DFT results

Calculations on the surface reaction Al(CH<sub>3</sub>CH(CH<sub>2</sub>)CH<sub>3</sub>)3* -> Al(CH<sub>3</sub>CH(CH<sub>2</sub>)CH<sub>3</sub>)2* + CH<sub>3</sub>CH(CH<sub>2</sub>)CH<sub>3</sub>* on NiAl(110) terminated by both Al and Ni, precovered with 6.1 Cl per nm² (slab area 1.64 × 10⁻¹⁴ cm² per cell) with harmonic transition-state theory on rev-vdW-DF2 (remark: this method missed its lab check on clean surfaces' barriers; the layer rearranges into a higher form than its reference, and a lower one may exist; an adsorbed state may be short-lived; it may split as it lands; the saddle has no imaginary mode on a rigid slab; the search may have missed a lower arrangement of the layer; the saddle is mainly another motion than the bond's breaking; may be too fast, as any rise to the separated fragments isn't counted) yield a log10 of the forward rate constant in s⁻¹ (200 °C) of 8.0, a log10 of the forward rate constant in s⁻¹ (300 °C) of 8.7 and a log10 of the forward rate constant in s⁻¹ (400 °C) of 9.2.
With harmonic transition-state theory on r2SCAN+rVV10//rev-vdW-DF2, we obtain for the reaction Al(CH3)* + H* → Al* + CH4* on Al/Cu-terminated θ-CuAl2(101) (remark: the same calculation in rev-vdW-DF2 missed its lab check on barriers) a log10 of the forward rate constant in s⁻¹ (200 °C, per site at unit coverages) of -5.8, a log10 of the forward rate constant in s⁻¹ (300 °C, per site at unit coverages) of -2.5, a log10 of the forward rate constant in s⁻¹ (400 °C, per site at unit coverages) of -0.2 and a log10 of the backward rate constant in s⁻¹ (300 °C, per site at unit coverages) of -2.5.
Calculations on the reaction H2O* → OH* + H* on Ir(111) precovered with 2.9 PF3 per nm² (1.03 nm² cell) with harmonic transition-state theory on r2SCAN+rVV10//rev-vdW-DF2 (remark: the same calculation in rev-vdW-DF2 missed its lab check on clean surfaces' barriers) yield a log10 of the forward rate constant in s⁻¹ (200 °C) of 4.8, a log10 of the forward rate constant in s⁻¹ (300 °C) of 6.0, a log10 of the forward rate constant in s⁻¹ (400 °C) of 6.9 and a log10 of the backward rate constant in s⁻¹ (300 °C, per site at unit coverages) of 7.6.
Calculations on the HI* → H* + I* elementary step on the (112) facet of tetragonal WSi<sub>2</sub> (Si termination, 6.4 I/nm² precoverage) (slab area 1.24 × 10⁻¹⁴ cm² per cell) with harmonic transition-state theory on optB88-vdW//rev-vdW-DF2 (remark: the same calculation in rev-vdW-DF2 missed its lab check on clean surfaces' barriers; the surface itself rearranges) yield a log10 of the forward rate constant in s⁻¹ (200 °C) of 6.4, a log10 of the forward rate constant in s⁻¹ (300 °C) of 7.4, a log10 of the forward rate constant in s⁻¹ (400 °C) of 8.1, a log10 of the backward rate constant in s⁻¹ (300 °C, per site at unit coverages) of 1.0 and a log10 of the reaction probability per collision from the gas (300 °C, if the layer doesn't block it) of -4.4.
With harmonic transition-state theory on rev-vdW-DF2, we obtain for cyclo[C(CH<sub>2</sub>CH<sub>3</sub>)CH<sub>2</sub>CH<sub>2</sub>CH<sub>2</sub>CH]_ads → cyclo[C(CH<sub>2</sub>CH<sub>3</sub>)CH<sub>2</sub>CH<sub>2</sub>CHCH]_ads + H_ads at the rhodium (100) surface (remark: this method missed its lab check on barriers) a log10 of the forward rate constant in s⁻¹ (200 °C) of 11.2, a log10 of the forward rate constant in s⁻¹ (300 °C) of 11.6, a log10 of the forward rate constant in s⁻¹ (400 °C) of 11.8, a log10 of the backward rate constant in s⁻¹ (300 °C, per site at unit coverages) of 6.7 and a log10 of the reaction probability per collision from the gas (300 °C) of 0.0.
With harmonic transition-state theory on r2SCAN+rVV10//rev-vdW-DF2, we obtain for the splitting of an acac ligand from adsorbed Ru(acac)3, giving adsorbed Ru(acac)2 and co-adsorbed acac, on the ruthenium (10-15) surface precovered with 4.1 CH<sub>3</sub> per square nanometre (1.69 nm² cell, acac: acetylacetonate) (remark: the same calculation in rev-vdW-DF2 missed its lab check on clean surfaces' barriers; may be too fast, as any rise to the separated fragments isn't counted) a log10 of the forward rate constant in s⁻¹ (200 °C) of 10.4, a log10 of the forward rate constant in s⁻¹ (300 °C) of 10.6 and a log10 of the forward rate constant in s⁻¹ (400 °C) of 10.8.
Calculations on the dissociation of adsorbed CH<sub>3</sub>CH<sub>2</sub>OH into adsorbed CH<sub>2</sub>CH<sub>2</sub>OH and H on Mo(110) with 2.3 preadsorbed Cp ligands per nm² (slab area 1.75 × 10⁻¹⁴ cm² per cell) with harmonic transition-state theory on r2SCAN+rVV10//rev-vdW-DF2 (remark: the same calculation in rev-vdW-DF2 missed its lab check on clean surfaces' barriers) yield a log10 of the forward rate constant in s⁻¹ (200 °C) of 4.7, a log10 of the forward rate constant in s⁻¹ (300 °C) of 6.0, a log10 of the forward rate constant in s⁻¹ (400 °C) of 6.9 and a log10 of the backward rate constant in s⁻¹ (300 °C, per site at unit coverages) of 1.4.
Calculations on SiClF(ads) → SiCl(ads) + F(ads) on tetragonal MoSi<sub>2</sub>(110) (Mo/Si termination) with harmonic transition-state theory on optB88-vdW//rev-vdW-DF2 (remark: the same calculation in rev-vdW-DF2 missed its lab check on barriers) yield a log10 of the forward rate constant in s⁻¹ (200 °C) of 3.7, a log10 of the forward rate constant in s⁻¹ (300 °C) of 5.4, a log10 of the forward rate constant in s⁻¹ (400 °C) of 6.5 and a log10 of the backward rate constant in s⁻¹ (300 °C, per site at unit coverages) of 7.5.
With harmonic transition-state theory on rev-vdW-DF2, we obtain for the reaction Al(dmap)Cl* → Al(dmap)* + Cl* on Al-terminated Ni2Al3(10-11) (dmap: 1-dimethylamino-2-propoxide) (remark: this method missed its lab check on barriers; an earlier saddle may be higher) a log10 of the forward rate constant in s⁻¹ (200 °C) of 8.1, a log10 of the forward rate constant in s⁻¹ (300 °C) of 8.9, a log10 of the forward rate constant in s⁻¹ (400 °C) of 9.4 and a log10 of the backward rate constant in s⁻¹ (300 °C, per site at unit coverages) of 8.7.
Calculations on the reaction SiH2I2* → SiH2I* + I* on Si-terminated C54-TiSi2(111) precovered with 10.3 Cl per nm² (1.36 nm² cell) with harmonic transition-state theory on r2SCAN+rVV10//rev-vdW-DF2 (remark: the same calculation in rev-vdW-DF2 missed its lab check on clean surfaces' barriers; the surface itself rearranges; the layer rearranges into a lower form than its reference; the layer has a lower arrangement that the search missed; the barrier may be too high, as the path starts above the reactants' lowest state; counts from the reactant's rearranged layer; the top may be too high, as its layer is in a higher form than the reactant's; may include a further rebuilding of the surface; no saddle was found on the path) yield a log10 of the forward rate constant in s⁻¹ (200 °C) of -13.1, a log10 of the forward rate constant in s⁻¹ (300 °C) of -8.4 and a log10 of the forward rate constant in s⁻¹ (400 °C) of -5.1.
With harmonic transition-state theory on rev-vdW-DF2, we obtain for the reaction Co(EtCp)2* → Co(EtCp)* + (EtCp)* on Si-terminated CoSi2(111) precovered with 5.4 Cl per nm² (slab area 1.49 × 10⁻¹⁴ cm² per cell) (remark: this method missed its lab check on clean surfaces' barriers; includes a transfer of charge that depends on the cell, and is probably overstated; the saddle has no imaginary mode on a rigid slab; DFT didn't follow the whole path; the saddle is mainly another motion than the bond's breaking; may be too fast, as any rise to the separated fragments isn't counted) a log10 of the forward rate constant in s⁻¹ (200 °C) of -13.3, a log10 of the forward rate constant in s⁻¹ (300 °C) of -8.9 and a log10 of the forward rate constant in s⁻¹ (400 °C) of -5.8.
With harmonic transition-state theory on RPBE//rev-vdW-DF2, we obtain for the reaction Ru(C6H6)(chd)* → Ru(chd)* + C6H6* on Al-terminated RuAl(100) precovered with 14.9 Al per nm² (1.61 nm² cell, chd: 1,3-cyclohexadiene) (remark: the barrier may be too high, as the path starts above the reactants' lowest state; the layer is metastable; DFT didn't follow the whole path; may be too fast, as any rise to the separated fragments isn't counted; the reactant is unbound in this method, so this means little) a log10 of the forward rate constant in s⁻¹ (200 °C) of -4.6, a log10 of the forward rate constant in s⁻¹ (300 °C) of -1.8 and a log10 of the forward rate constant in s⁻¹ (400 °C) of 0.2.
With harmonic transition-state theory on r2SCAN+rVV10//rev-vdW-DF2, we obtain for Al(CH<sub>3</sub>)<sub>3</sub>* + CuCl* → Al(CH<sub>3</sub>)<sub>3</sub>Cl* + Cu* over Al/Cu-terminated η2-CuAl(001), axes labelled so that b < c < a (remark: the same calculation in rev-vdW-DF2 missed its lab check on barriers; only an estimate, as no saddle converged; further bonds break past the saddle) a log10 of the forward rate constant in s⁻¹ (200 °C, per site at unit coverages) of 1.9, a log10 of the forward rate constant in s⁻¹ (300 °C, per site at unit coverages) of 3.9, a log10 of the forward rate constant in s⁻¹ (400 °C, per site at unit coverages) of 5.3 and a log10 of the backward rate constant in s⁻¹ (300 °C, per site at unit coverages) of 10.1.
With harmonic transition-state theory on r2SCAN+rVV10//rev-vdW-DF2, we obtain for the reaction Ni(acac)2* → Ni(CH3C(O)CHC(CH2)O)(acac)* + H* on Ni/Si-terminated NiSi(111) precovered with 3.9 I per nm² (1.54 nm² cell, acac: acetylacetonate) (remark: the same calculation in rev-vdW-DF2 missed its lab check on clean surfaces' barriers; may be too fast, as any rise to the separated fragments isn't counted) a log10 of the forward rate constant in s⁻¹ (200 °C) of -1.6, a log10 of the forward rate constant in s⁻¹ (300 °C) of 1.0, a log10 of the forward rate constant in s⁻¹ (400 °C) of 2.9 and a log10 of the reaction probability per collision from the gas (300 °C, if the layer doesn't block it) of -0.4.
Calculations on the reaction Sc(Me-amd)3* → Sc(CH3NC(CH3)NCH2)(Me-amd)2* + H* on Al/Sc-terminated Al3Sc(111) precovered with 15.3 Al per nm² (2.03 nm² cell, Me-amd: N,N'-dimethylacetamidinate) with harmonic transition-state theory on rev-vdW-DF2 (remark: this method missed its lab check on clean surfaces' barriers; the surface itself rearranges; the layer rearranges into a higher form than its reference, and a lower one may exist; may be too fast, as any rise to the separated fragments isn't counted) yield a log10 of the forward rate constant in s⁻¹ (200 °C) of -3.0, a log10 of the forward rate constant in s⁻¹ (300 °C) of -0.3, a log10 of the forward rate constant in s⁻¹ (400 °C) of 1.6 and a log10 of the reaction probability per collision from the gas (300 °C) of 0.0.